DFT results

Tb2CTe (P6_3/mmc, hexagonal) was studied in r2SCAN meta-GGA, where its density equals 8.37 g cm⁻³, its E_compound − E_competing phases equals -26 meV/atom and its Fermi-level density of states equals 0.11 per eV per atom.
Within r2SCAN+rVV10, In3Se2 (R-3m, rhombohedral) is found to have a B0 of 28 GPa.